Calculated properties

excess bromine atom in a-Ta₃₆Si₁₄N₅₀, in one cell, at the most stable site, with nearby atoms Ta 2.60, Ta 2.65, Ta 2.75, N 2.82, Ta 2.91, N 2.92, N 2.93, N 2.99 Å away
functional: DFT-r2SCAN
remark: a most stable site has a host atom moved to another place, and a lower one may have been missed; a learned potential made the glass
Bader charge of Br: -0.61 e
rough partial volume of Br: 21.0 Å³
largest displacement of a host atom (one of N): 2.57 Å